DFT results

(111) cubic PdTi2W surface (Fm-3m)
functional: DFT-r2SCAN
work function φ: 3.97 eV

hexagonal Ba2Ge3Zn6 (P-62m)
functional: DFT-r2SCAN
shear modulus μ: 33 GPa
Young's modulus E: 83 GPa

double perovskite Ca2NiO6W
functional: r2SCAN+U
remark: without scattering by spins
κL along a at room temperature (BTE, r2SCAN+U): 5.08 W/(m·K)
b-axis κL at room temperature from the phonon BTE with r2SCAN+U: 4.68 W/(m·K)
κL along c at room temperature (r2SCAN+U, phonon BTE): 5.24 W/(m·K)
maximum directional κL at room temperature from the r2SCAN+U phonon Boltzmann transport equation: 5.64 W/(m·K)
average κL at room temperature without isotope scattering (r2SCAN+U, phonon BTE): 5.14 W/(m·K)

orthorhombic O3SmV, bands: r2scan, kelvin: 600
functional: r2SCAN+DMFT on the frontier bands at 600 K
remark: 4f moments left out
z component of the instantaneous local moment in frontier-band DMFT: 1.99 Bohr magnetons

monoclinic Bi2MnO6Sc (C2/c)
functional: DFT-r2SCAN
largest local moment: 3.26 Bohr magnetons
Js: 0.00 T
energy of the lowest non-ferromagnetic order relative to the ferromagnetic state: -2 meV per magnetic atom

(110) monoclinic GePd5 surface (C2/m)
functional: DFT-r2SCAN
work function φ: 4.98 eV

orthorhombic CuMg14O16Sr (Pmmm)
functional: r2SCAN+U
ω_max(Γ) without LO-TO splitting: 711 cm-1

Mn5O8 (C2/m), gap: HSE06, wavelength: 589, thickness: 50
functional: r2SCAN+U with independent particles and HSE06's gap, at long wavelengths
index of refraction n(λ → ∞) at the independent-particle level: 2.47
independent-particle birefringence Δn in the long-wavelength limit: 0.173

stannite CdCu2SiTe4
functional: a photodiode's simulation (drift-diffusion, with HSE06's gap and carriers and r2SCAN's spectrum)
PD bandwidth: 17.13 GHz
bandwidth-efficiency product: 15.38 GHz
saturation photocurrent per unit area: 2598.8 A/cm²
quantum efficiency η at λ = 980 nm: 90 %

(11-2) monoclinic CaGeMg3N4 surface (Cm)
functional: DFT-r2SCAN
remark: may be polar
surface energy γ: 1.51 J m⁻²

tetragonal ordered Mg0.25Hg0.25Cd0.5Se (I-42m), temperature: 300
functional: DFT-PBEsol
lattice thermal conductivity along the most conductive direction at room temperature from the Boltzmann transport equation with PBEsol: 1.87 W/(m·K)
directionally averaged isotopically pure lattice thermal conductivity κ_lat at room temperature from the Boltzmann transport equation with the PBEsol functional: 1.85 W/(m·K)
relative contribution of four-phonon processes to the scattering of heat-carrying modes at room temperature, from the Boltzmann transport equation with the PBEsol functional: 33.6 %
mean free path at which the normalised cumulative κph reaches 0.5 at room temperature in PBEsol BTE calculations: 97.8 nm
PBEsol lattice thermal conductivity κa at room temperature from the Peierls–Boltzmann equation: 1.87 W/(m·K)
BTE-calculated LTC parallel to the b axis at room temperature using the PBEsol functional: 1.87 W/(m·K)

(10-3) monoclinic SnTe3 surface (P21/m)
functional: r2SCAN+rVV10
surface energy γ: 0.33 J m⁻²

hexagonal BaIn2O4 (P63)
functional: r2SCANh
remark: without LO-TO splitting
highest phonon wavenumber at q = 0 (without LO–TO splitting): 732 cm-1

trigonal F6GeK2 (P-3m1)
functional: DFT-HSE06
net magnetic moment μ: 0.00 μ_B/atom

rhombohedral AlGeO3 (R-3)
functional: DFT-r2SCAN
E_form: -2.03 eV/atom

orthorhombic CuHfS3Tl (Cmcm)
functional: r2SCAN+rVV10
theoretical density: 7.18 g/cc
formation energy ΔEcp relative to the most competing phases: -74 meV/atom
energy of cohesion: 4.91 eV/atom